Calculated properties

Within GGA-PBEsol, ScZrSnN [P-3m1] is found to have a room-temperature resistivity of 18.1 micro-ohm cm.
Within GGA-PBEsol, NbTaSi [Fmmm] is found to have a room-temperature resistivity of 39.0 micro-ohm cm.
Mo2Ta2CN3 [Pmm2] was studied in r²SCAN, where its room-temperature resistivity equals 25.4 micro-ohm cm.
Zr3Y [P4/mmm] was studied in r²SCAN, where its room-temperature resistivity equals 64.1 micro-ohm cm.
Within GGA-PBEsol, YCu2Ge2 [I4/mmm] is found to have a room-temperature resistivity of 12.8 micro-ohm cm.
Within r²SCAN, HfScZn2 [Fm-3m] (on the lattice of HfTiZn2) is found to have a room-temperature resistivity of 33.6 micro-ohm cm.
Within GGA-PBEsol, InAg [I41/amd] is found to have a room-temperature resistivity of 10.0 micro-ohm cm.
Within GGA-PBEsol, GaMoTa [I4mm] is found to have a room-temperature resistivity of 38.9 micro-ohm cm.
Within GGA-PBEsol, GaTa [Cmcm] is found to have a room-temperature resistivity of 19.9 micro-ohm cm.
MoTi2C2Si [P-6m2] was studied in r²SCAN, where its room-temperature resistivity equals 61.4 micro-ohm cm.
Al2RhV5 [P-4m2] was studied in GGA-PBEsol, where its room-temperature resistivity equals 104.9 micro-ohm cm.
Within GGA-PBEsol, rhombohedral perovskite CuLaO3 is found to have a room-temperature resistivity of 25.9 micro-ohm cm.
Within GGA-PBEsol, ScYCTe [P-3m1] is found to have a room-temperature resistivity of 56.0 micro-ohm cm.
NbWC2 [Amm2] was studied in r²SCAN, where its room-temperature resistivity equals 38.3 micro-ohm cm.
Within GGA-PBEsol, CuIrScMg [F-43m] is found to have a room-temperature resistivity of 14.7 micro-ohm cm.
Within GGA-PBEsol, Al2Cu4HfSr [P-6m2] (lattice parameters set to CaHfCu4Al2 values) is found to have a room-temperature resistivity of 25.8 micro-ohm cm.
Nb2ZrC2 [R-3m] was studied in r²SCAN, where its room-temperature resistivity equals 18.0 micro-ohm cm.
VW3 [P4/mmm] was studied in GGA-PBEsol, where its room-temperature resistivity equals 4.2 micro-ohm cm.
Ga5IrZr [P4/mmm] was studied in GGA-PBEsol, where its room-temperature resistivity equals 27.9 micro-ohm cm.
Pt2CoSi6 [P-3m1] was studied in GGA-PBEsol, where its room-temperature resistivity equals 13.5 micro-ohm cm.
TaWV2P4 [Fmm2] was studied in r²SCAN, where its room-temperature resistivity equals 27.0 micro-ohm cm.
Within GGA-PBEsol, NbTa2VC2 [Pm] is found to have a room-temperature resistivity of 27.1 micro-ohm cm.
GaBa [Imma] was studied in GGA-PBEsol, where its room-temperature resistivity equals 77.7 micro-ohm cm.
Within GGA-PBEsol, MoP [P-6m2] (+1% biaxial strain in the (11-20) plane) is found to have a room-temperature resistivity of 10.7 micro-ohm cm.
W3MoC4 [Cmm2] was studied in r²SCAN, where its room-temperature resistivity equals 12.2 micro-ohm cm.
LaYOs4 [F-43m] was studied in GGA-PBEsol (remark: doubtful), where its room-temperature resistivity equals 108.9 micro-ohm cm.
Rh2Zn7 [P-31m] was studied in GGA-PBEsol, where its room-temperature resistivity equals 22.6 micro-ohm cm.
ZnZr2N [R-3m] was studied in GGA-PBEsol, where its room-temperature resistivity equals 43.2 micro-ohm cm.
Within GGA-PBEsol, Pd2CoSi6 [P-3m1] (lattice parameters set to CoNi2Si6 values) is found to have a room-temperature resistivity of 12.0 micro-ohm cm.
Zn2AgRu [P4/mmm] (lattice parameters set to RuCuZn2 values) was studied in r²SCAN, where its room-temperature resistivity equals 4.7 micro-ohm cm.
W5Mo3 [Pmm2] (lattice parameters set to Nb3W5 values) was studied in r²SCAN, where its room-temperature resistivity equals 18.2 micro-ohm cm.
Within r²SCAN, Cu5Pt [P-62m] is found to have a room-temperature resistivity of 3.7 micro-ohm cm.